{"compound": "Co", "space_group": "P63/mmc", "system": "under [2-1-10] uniaxial tensile stress", "method": "RPBE", "true tensile stress (at 8.1% tensile strain) [GPa]": 8.75, "true tensile stress (at 8.8% tensile strain) [GPa]": 8.50, "true tensile stress (at 10% tensile strain) [GPa]": 7.79}